First-principles data

| compound | case | functional | remark | magnitude of the imaginary frequency with all other glass atoms fixed [cm-1] | internuclear distance r between the attacked silicon and the leaving hydrogen [Å] | d(Si–Br) between the attacked atom and the Br from the molecule [Å] | r(Br_mol···H_transferred) [Å] | leaving-H to transferred-H distance [Å] |
|---|---|---|---|---|---|---|---|---|
| hydrogenated amorphous silicon carbide (SiC:H) with 42% H (modelled as Si40C44H60) | reaction Si-H + HBr → Si-Br + H2 of one molecule with one Si-H bond, at one 1.5 Å bond picked for a low transition state, with the attacked Si bonded to 1 H and 3 C, and the leaving H to 1 Si, at the transition state | r²SCAN+rVV10 | the glass is a bond-switching model | 39 | 3.00 | 3.24 | 2.51 | 0.75 |